Within r²SCAN, BaNb2O6(110) surface (C2221, orthorhombic) (NbO2 termination above BaNbO3, from the bulk band edges) is found to have an ionization potential of 8.15 eV.

Within HSE, the (001) surface of Ag3SnP7 (P21/m) (ending in 3 Ag over 3 P, from the bulk band edges) is found to have an ionization potential of 4.86 eV.

The (010) surface of BiCuPdS3 (P212121) (ending in BiCuPdS3 over BiCuPdS3, pattern: 2 of 2 that end so, from the bulk band edges) was studied in HSE, where its ionization potential equals 5.79 eV.

BaSi(PO4)2(001) surface (C2/m, monoclinic) (a half layer of Ba termination above O, from the bulk band edges) was studied in HSE, where its ionization potential equals 4.72 eV.

The (001) surface of CaMn2P2 (I4/mmm) (ending in half a plane of Ca over P, from the bulk band edges) was studied in HSE, where its ionization potential equals 2.25 eV.

Within HSE, MgAgAs-type TiPtGe(111) surface (Ge termination above Pt, from the bulk band edges) is found to have an ionization potential of 5.22 eV.

Within HSE, the (100) surface of Mg3HgS4 (Pmn21) (ending in MgHgS2 over Mg2S2, from the bulk band edges) is found to have an ionization potential of 7.06 eV.

Within HSE, La2ScRhO6(010) surface (P21/c, monoclinic) (2 O termination above La, from the bulk band edges) is found to have an ionization potential of 5.61 eV.

BaAl2O4(001) surface (P212121, orthorhombic) (Ba2O2 termination above Al2O3, from the bulk band edges) was studied in HSE, where its ionization potential equals 5.80 eV.

The (102) surface of Mg2CdZnSe4 (I-42m) (ending in Mg2CdZnSe4 over Mg2CdZnSe4, from the bulk band edges) was studied in HSE, where its ionization potential equals 6.61 eV.

The (100) surface of Ba2Cu(BO3)2 (C2/m) (ending in Ba over O, from the bulk band edges) was studied in r²SCAN, where its ionization potential equals 3.58 eV.

Within r²SCAN, the (0001) surface of Sr9Sn3O2 (P-3m1) (ending in Sr3Sn over O, Sr3Sn and O, from the bulk band edges) is found to have an ionization potential of 3.31 eV.

Within HSE, CaSc2O4(001) surface (Pnma, orthorhombic) (O termination above O and Ca, from the bulk band edges) is found to have an ionization potential of 6.82 eV.

Ti(AsO4)F(111) surface (C2/c, monoclinic) (O termination above F and AsO, from the bulk band edges) was studied in HSE, where its ionization potential equals 10.69 eV.

Within HSE, Ca2YSbO6(01-12) surface (R-3, rhombohedral) (O termination above O and YSb, from the bulk band edges) is found to have an ionization potential of 6.72 eV.

Within r²SCAN, the (102) face of MgGaO(BO3) (Pnma, orthorhombic) (MgGa termination above MgGaO8, from the bulk band edges) is found to have an ionization potential of 7.08 eV.

Within HSE, the (100) surface of Sr2ZnO3 (Pnma) (ending in Sr over O, from the bulk band edges) is found to have an ionization potential of 4.85 eV.

The (10-10) surface of NaCaAlF6 (P321) (ending in F over F, F and Na, from the bulk band edges) was studied in HSE, where its ionization potential equals 11.10 eV.

AgAlTeSe(11-1) surface (Cc, monoclinic) (Ag termination above Se, from the bulk band edges) was studied in HSE, where its ionization potential equals 5.75 eV.

The (010) face of rokühnite (FeCl2·2H2O) (2 H termination above O and FeCl2, from the bulk band edges) was studied in r²SCAN+U+rVV10, where its ionization potential equals 5.06 eV.

Within HSE, RhSi3P3(100) surface (P21, monoclinic) (a half layer of Si termination above Si2P, from the bulk band edges) is found to have an ionization potential of 5.79 eV.

Ba2LaInSe4(111) surface (P2/m, monoclinic) (Se termination above Ba2LaInSe2, from the bulk band edges) was studied in r²SCAN+rVV10, where its ionization potential equals 3.31 eV.

Within r²SCAN+rVV10, C5H5CoN5O3(100) surface (P-1, triclinic) (a half layer of H termination above a half layer of N, C, H, C, a half layer of C, H, C, N, O, C, a half layer of N, a half layer of H and N, from the bulk band edges) is found to have an ionization potential of 5.23 eV.

Within r²SCAN+U, the (010) surface of InV2O6 (C2) (ending in InO2 over V, from the bulk band edges) is found to have an ionization potential of 5.34 eV.

Within r²SCAN, Sr3AlO4F(100) surface (I4/mcm, tetragonal) (Sr termination above 2 O, from the bulk band edges) is found to have an ionization potential of 4.22 eV.

spinel ZnIn2O4(100) surface (a half layer of Zn termination above In2O4, from the bulk band edges) was studied in HSE, where its ionization potential equals 6.94 eV.

Within r²SCAN+rVV10, BaBAsS4(100) surface (Pnma, orthorhombic) (S termination above BAs, 2 S and S, from the bulk band edges) is found to have an ionization potential of 6.75 eV.

Within r²SCAN, yavapaiite-type BaHf(PO4)2(11-2) surface (O termination above O, O and PO, from the bulk band edges) is found to have an ionization potential of 7.89 eV.

Within HSE, orthorhombic PbCl2(100) surface (Cl termination above Cl and Pb, from the bulk band edges) is found to have an ionization potential of 8.11 eV.

Within HSE, the (110) surface of In2Nb3F9 (C2/m) (ending in InF over F, from the bulk band edges) is found to have an ionization potential of 4.61 eV.

Within r²SCAN, the (-112) surface of BaC2O4 (P-1) (ending in 2 O (out of BaO2) over Ba (out of BaO2) and O, from the bulk band edges) is found to have an ionization potential of 6.88 eV.

TiP2S6(100) surface (Fdd2, orthorhombic) (a half layer of S termination above S, P, 2 S, Ti, a half layer of S and S, from the bulk band edges) was studied in r²SCAN, where its ionization potential equals 6.76 eV.